Simulation summary

crystal	symmetry	case	theory	remark	result
4H-SiC	-	Mg_Si–S_C pair, 4H polytype, charge +1, C3v symmetry, local vibrational mode: the 2nd highest of 2, mostly of atoms other than the defect's Mg, in a phonon gap	PBEsol at r²SCAN's lattice	its lab check passed, but had no case like this	harmonic vibrational frequency (96-site supercell, single k-point) 656 cm⁻¹
gas-phase reaction between MoI4 and SiCl3 yielding MoI3 and SiCl3I by abstraction	-	-	PW6B95-D3(BJ)//ωB97X-D3(BJ)	the same calculation in ωB97M-V missed its lab check on transition metals' reaction enthalpies	enthalpy of reaction at 298 K -67.7 kJ mol⁻¹
interstitial H near the interface of Si3N4 on Si(111)	-	0.8 Å into the amorphous Si3N4 from interface 2, bonded to 1 N at charge +1, bonded to 1 Si at charge -1	HISS	one site in one model; the H stays a proton, with its electrons on the stack's own atoms; the same calculation in HSE06 missed its lab check	spacing of the (q/q−1) and (q+1/q) charge transition levels, U_eff = ε(q/q−1) − ε(q+1/q), at q = 0 0.57 eV
polar orthorhombic (Pca21) Hf0.5Zr0.5O2 with Sc on 12.5% of the cation sites and Mo on 6.25% of the cation sites	-	stress-free, one quasi-random Hf13Zr13Sc4Mo2O64 cell, uniform polarization reversal through the tetragonal structure	LDA	not checked against measurements	ferroelectric switching barrier 37.7 meV per formula unit; relative energy of the reversed state (initial state = 0, dopants not redistributed) 2.4 meV per formula unit; Psp (half the switching charge along c) 54.0 μC/cm²
HfZrO4	Pc	Co on Hf's site, polar orthorhombic phase, Hf and Zr in alternate (001) planes, charge +1, spin 1, about C1 symmetry, nucleus: Zr with 7 O at 2.08 to 2.29 Å, 3.63 Å from the atom with the most spin	DD-PBE0 on HSE06 geometries	hardly checked against measurements for such a metal; a lower, rearranged state exists; the ground state is unsure; the isotropic part is numerically unsure by about 3 MHz; the isotropic part lacks core polarization	isotropic hyperfine parameter a for zirconium-91 -2.67 MHz
interfacial Cr in the Cu(111)/N-TiN(111) coincidence interface (N-terminated TiN)	-	1 solute per 0.66 nm², 4:3 surface unit cell match, twist angle 30°, TiN strain -2.4% and -2.4%	r2SCAN	not checked against measurements; an idealized interface, with no sites tried inside the TiN; the two sides sheared, so it depends on the coverage	free-surface segregation energy of a solute from a substitutional site in bulk Cu to the Cu fracture surface (negative if bound) -0.10 eV
amorphous multicomponent oxide with In, Ga and Zn cations in a mole ratio of 1:4:1	-	In atom (bonded to 5 O at 2.09 to 2.16 Å), melt-quench model no. 8, without defects	HSE06 on r²SCAN geometries	such values missed their lab check, which had only other elements; a learned potential made the glass	¹¹⁵In quadrupolar coupling constant C_Q 128 MHz
amorphous GaZnO_x (Ga/Zn = 1/5)	-	O atom (bonded to 1 Ga and 3 Zn; 3.32 Å from the defect) at interstitial H (charge +1; as a hydroxyl; nearest metals Ga at 2.4 Å, Zn at 2.4 Å, Zn at 2.5 Å, Ga at 2.6 Å and Zn at 2.7 Å)	HSE06 on r²SCAN geometries	such values missed their lab check; a learned potential made the glass	¹⁷O NMR quadrupolar coupling parameter C_Q 3.90 MHz
H/Si(100)-(2×1) with H-Si-Si-H dimers	-	etch step Br2(g) → Br (on a further Si) + Br (on a further Si), with the surface's Si-Si parted, and Si-H formed (the first reaction of Br2 near the Si-Si back bond of (*Si)SiBr3; once the site has reacted with 2 HBr), cell area 1.18 nm²	transition-state theory on r²SCAN+rVV10	this method missed its lab check on barriers; another bond may react more easily	log10(r/s⁻¹) for barrier crossing per vacant site from the gas at 1 Torr and 25 °C -11.8; log10(r/s⁻¹) for barrier crossing per vacant site from the gas at 1 Torr and 250 °C -6.1; log10(r/s⁻¹) for barrier crossing per vacant site from the gas at 1 Torr and 600 °C -3.0; log10 of the rate constant in s⁻¹ for reaction from the adsorbed state at 25 °C -7.2; log10 of the rate constant in s⁻¹ for reaction from the adsorbed state at 250 °C 0.9; log10 of the rate constant in s⁻¹ for reaction from the adsorbed state at 600 °C 5.1
V at an Nb site in a-NbN	-	sample mean, one value per site	PBEsol on r²SCAN geometries	not checked against measurements; a learned potential made the glass	site-substitution energy against elemental bulk V and Nb 0.37 eV
O vacancy with added 2 H near the interface of amorphous Al2O3 on ZnO(11-20)	-	0.5 angstroms inside the ZnO from interface 1	HSE06	one site in one model; the passivant doesn't stay bonded at the defect	total spin magnetic moment (q = +3) 1 μ_B; max. Hirshfeld spin per atom (Zn, q = +3) 0.23 μ_B
reaction Co(tmeda)Cl2* + SiH3* → Co(tmeda)Cl* + SiH3Cl* on Si-terminated CoSi2(111)	-	tmeda: tetramethylethylenediamine	rev-vdW-DF2	this method puts whole depositions too far uphill	ΔE of reaction with adsorbates at infinite separation 0.20 eV